DFT results

With RPBE//r2SCAN+rVV10, we obtain for the removal of one surface atom as SiF2(g) on Si(100)-(2×1), with one H on each dimer atom, after replacing 1.7 H per nm² by F (1.18 nm² cell) (remark: not checked against measurements; an upper bound) an energy cost of removal at the easiest site found, with any ligands abstracted from the surface of 4.50 eV.